DFT results

Formula	Space group	Theory	Remark	Result
B5 Be1 Zr3	Amm2	r²SCAN	-	energy of formation -0.93 eV/atom
CoAl(110) on W2C(101) (ζ-Fe2N structure)	-	r²SCAN+rVV10	-	work of separation 3.87 J/m²; work of adhesion (at most twice the metal's surface energy) 3.87 J/m²; contact angle 63.4 degrees; spacing 1.89 Å
P6222 NbGe2(10-10) on F-43m ZnSe(110)	-	r²SCAN+rVV10	-	shortest distance across 2.50 Å; interface dipole -1.03 eV
hexagonal NiAs (10-10) deposited on hexagonal AlN (11-20)	-	r²SCAN+rVV10 with HSE06 band edges	this method failed a lab check: a barrier's change between two metals on one substrate	electron barrier 2.54 eV; hole barrier 3.10 eV